[r2SCAN on HSE06 geometries] alpha-Al2O3 (#167), complex formed by C on the Al site and Mg on the Al site, charge +2, spin 1, about C1 symmetry, nucleus: O with 3 Al at 1.79 to 1.87 Å, 2.55 Å from the atom with the most spin: electric quadrupole interaction constant eQV_zz/h of O-17 = 3.25 MHz, integrated spin magnetization in the atom's Voronoi volume = 0.093 electrons
[r2SCAN on HSE06 geometries] baddeleyite-type HfO2, complex formed by Mg on the Hf site and Nb on the Hf site, charge 0, spin 1/2, about C1 symmetry, nucleus: O with 3 Hf at 2.03 to 2.16 Å, 2.88 Å from the atom with the most spin (remark: this charge is never the stable one): electric quadrupole interaction constant eQV_zz/h of O-17 = -0.96 MHz, integrated spin magnetization in the atom's Voronoi volume = 0.037 electrons